Calculated properties

At the r²SCAN+rVV10 level, C24H30Fe4O14 (P-1, triclinic) shows an energy above hull (E_hull) of 104 meV atom⁻¹, a cohesive energy of 4.93 eV per atom and a density of 1.98 g/cm^3.